Simulation summary

Formula & Symmetry & Case & Method & Result \\
\hline
MnFePtCo$_5$ & Pmmm & uniaxial strain ε = +2% along [010] & MACE-MPA-0 (machine-learned potential) & elastic strain energy 3.380 meV/atom; σ$_{uniaxial}$ (tensile > 0) 4.215 GPa \\
sinoite (Si$_2$N$_2$O) & - & -3.6% equibiaxial strain in (010), other strain components zero & DFT (PBE) & elastic strain energy 33.91 meV/atom; ⟨σ$_∥$⟩ (tension positive) -12.02 GPa \\